First-principles data

Within r²SCAN, monoclinic Ag3B2 (P2_1/c) is found to have a calculated bandgap energy of 0.00 eV.
Within r2SCAN+rVV10, Co5Al2Te3 (P-3m1) is found to have an E_form of -0.24 eV/atom.